DFT results

[r2SCAN] Cu2In2SeS3 (space group C2, monoclinic): electron effective mass along the b axis = 0.084 m₀, electron effective mass me* at 31° from c = 0.085 m₀, effective electron mass at 31° to the a* axis = 0.094 m₀
[r2SCAN] Bi2Ge3O9 (space group P63/m): effective mass of electrons in the (001) plane = 1.2 m₀, me*[001] = 0.46 m₀
[r2SCAN] InZr3F15 (space group R-3c): effective mass of electrons in the (001) plane = 31 m₀, me*[001] = 4.3 m₀
[r2SCAN+rVV10] TlBaPb2Cl8 (space group Pmmm, orthorhombic): electron effective mass along the b axis = 3.2 m₀, effective electron mass in the a direction = 6.8 m₀, me*[001] = 9.0 m₀
[r2SCAN+rVV10] KBeScTe3 (space group Cmcm, orthorhombic): effective electron mass in the a direction = 0.27 m₀, me*[001] = 1.6 m₀, electron effective mass along the b axis = 2.2 m₀
[r2SCAN+rVV10] C4H14ClErO9 (space group C2/c, monoclinic): effective electron mass at 18° to the a* axis = 3.6 m₀, electron effective mass along the b axis = 23 m₀, electron effective mass me* at 18° from c = 39 m₀
[r2SCAN+rVV10] C13H14CuN2O6 (space group P-1, triclinic): electron effective mass at 4° from [10−1] = 8.5 m₀, conduction-band effective mass at 15° to the b direction = 45 m₀
[r2SCAN] Tm(SO4)(OH) (space group P2_1/c, monoclinic): effective mass of electrons at an angle of 9° to the crystallographic a axis = 0.82 m₀, electron m* at 9° relative to the a–b plane normal = 0.97 m₀, electron effective mass along the b axis = 1.3 m₀
[r2SCAN+U] SrCdMn2F8 (space group Cmmm, orthorhombic): effective electron mass in the a direction = 0.57 m₀, me*[001] = 0.57 m₀, electron effective mass along the b axis = 0.58 m₀
[r2SCAN+U] ZrV2O6 (space group Cm, monoclinic): electron effective mass me* at 8° from c = 2.8 m₀, electron effective mass along the b axis = 4.7 m₀, effective electron mass at 8° to the a* axis = 6.1 m₀
[r2SCAN+rVV10] C2H10GaN (space group C2/c): electron effective mass me* at 14° from c = 0.61 m₀, electron effective mass along the b axis = 1.6 m₀, effective electron mass at 14° to the a* axis = 1.6 m₀
[r2SCAN+U] Li4MnCl6F (space group I-4m2): effective mass of electrons in the (001) plane = 1.1 m₀, me*[001] = 1.3 m₀
[r2SCAN+rVV10] ZnTc2O8 (space group P-3m1, trigonal): effective mass of electrons in the (001) plane = 5.2 m₀, me*[001] = 3.9 m₀
[r2SCAN+rVV10] CsTl5Br6 (space group C2/m, monoclinic): electron effective mass me* at 13° from c = 0.41 m₀, electron effective mass along the b axis = 0.48 m₀, effective electron mass at 13° to the a* axis = 0.55 m₀
[r2SCAN] MgSe2O7 (space group P-1, triclinic): conduction-band effective mass 15° off the ac-plane normal = 0.59 m₀, electron effective mass at 13° from [10−1] = 0.77 m₀, electron effective mass at 19° from [1−11] = 0.84 m₀
[r2SCAN+U+rVV10] NiHfBr6 (space group P-31c): effective mass of electrons in the (001) plane = 27 m₀